First-principles data

When Br replacing S in a sheet of tantalum disulfide (1/24 substitution) is calculated with r²SCAN, the work function Φ is 5.32 eV.

When Pd6Ag2B(1 1 1) surface [Fm-3m, cubic] (13.9 Å thick) is calculated with r²SCAN, the work function Φ is 4.84 eV.

We ran vdW-DF2 on Fe2CoNi(1 1 0) surface [Pmmm, orthorhombic] (6.1 Å thick) and found that its work function Φ is 4.84 eV.

We ran r²SCAN on a thin film exposing the (10-10) face of Sc3RhAl3Sn2 (with a thickness of about 12 Å, orientation given in the ordered crystal's own axes) and found that its work function Φ is 3.73 eV.

When VPd2Zn(1 1 0) surface [P4/mmm, tetragonal] (5.8 Å thick) is calculated with HSE06, the work function Φ is 4.50 eV.

When RhPdAgIn(1 1 0) surface [F-43m, cubic] (4.5 Å thick) is calculated with PBEsol, the work function Φ is 4.74 eV.

We ran HSEsol on Ce2Pd2Pb(1 0 0) surface [P4/mbm, tetragonal] (7.8 Å thick) and found that its work function Φ is 2.85 eV.

When Ca3PdIn3Ge2(10-10) surface [P-62m, hexagonal] (6.3 Å thick) is calculated with r²SCAN, the work function Φ is 3.53 eV.

We ran optB88-vdW on LaY5As6(0 1 0) surface [C2/m, monoclinic] (18.5 Å thick) and found that its work function Φ is 4.02 eV.

When the (001) surface of Ti3Cu2O [P4132] (6.6 Å film) is calculated with r²SCAN, the work function Φ is 3.86 eV.

When Nb3CN2(0 0 1) surface [Immm, orthorhombic] (4.7 Å thick) is calculated with PBEsol, the work function Φ is 3.66 eV.

When discandium carbide(10-10) surface [P-3m1, trigonal] (14.2 Å thick) is calculated with LDA, the work function Φ is 2.06 eV.